Calculations on TiNbCo2NiAl (C2/m) with DFT (PBEsol) (remark: doubtful: the cell and its end members may not have kept one structure) yield an alloy formation enthalpy from the Cmmm parent compounds Ti2Co2NiAl and Nb2Co2NiAl of 27.25 meV per atom.